Computed values

r2SCAN meta-GGA predicts that cubic Co20Pa3B6 (#225) (elements: metals) has a lowest energy change on exchanging the positions of two dissimilar atoms of 1.04 eV.
r²SCAN+rVV10 predicts that tetragonal In2HgSe4 (#82) (elements: metals) has a lowest energy change on exchanging the positions of two dissimilar atoms of 0.23 eV.
r²SCAN+rVV10 predicts that BaAg2SiSe4 (I222) (elements: metals) has a lowest energy change on exchanging the positions of two dissimilar atoms of 1.23 eV.
HSE06 hybrid DFT predicts that orthorhombic GaHoBa2Se5 (#36) (elements: metals) has a lowest energy change on exchanging the positions of two dissimilar atoms of 1.38 eV.
r2SCAN meta-GGA gives antiperovskite Ca3BiN (Pm-3m) (elements: metals) a lowest energy change on exchanging the positions of two dissimilar atoms of 8.10 eV.
r2SCAN meta-GGA predicts that tetragonal Zn8Ir4Sr (#139) has a lowest energy change on exchanging the positions of two dissimilar atoms of 0.95 eV.
r2SCAN meta-GGA gives monoclinic CaGe (#14) (elements: metals) a lowest energy change on exchanging the positions of two dissimilar atoms of 3.17 eV.
r²SCAN+rVV10 predicts that orthorhombic SnTe (#62) (elements: metals) has a lowest energy change on exchanging the positions of two dissimilar atoms of 2.02 eV.
r2SCAN meta-GGA predicts that La2Ir3Al9 (Cmcm) has a lowest energy change on exchanging the positions of two dissimilar atoms of 1.77 eV.
r2SCAN meta-GGA predicts that cubic Al2HgS4 (#227) (elements: metals) has a lowest energy change on exchanging the positions of two dissimilar atoms of 0.97 eV.
r²SCAN+rVV10 gives KAuIn2SeS3 (P3m1) (elements: metals) a lowest energy change on exchanging the positions of two dissimilar atoms of 1.76 eV.
r2SCAN meta-GGA predicts that orthorhombic Al4Fe3N5 (#21) (elements: metals) has a lowest energy change on exchanging the positions of two dissimilar atoms of 1.45 eV.
r2SCAN meta-GGA gives monoclinic Sn2Be2AsP3 (#5) a lowest energy change on exchanging the positions of two dissimilar atoms of 1.03 eV.
r2SCAN meta-GGA gives orthorhombic Ce2Sr2O5 (#55) (elements: metals) a lowest energy change on exchanging the positions of two dissimilar atoms of 0.04 eV.
r2SCAN meta-GGA gives tetragonal TiCo2Si (#123) a lowest energy change on exchanging the positions of two dissimilar atoms of -1.01 eV.
r2SCAN meta-GGA gives monoclinic NbTiGdO6 (#14) a lowest energy change on exchanging the positions of two dissimilar atoms of 0.16 eV.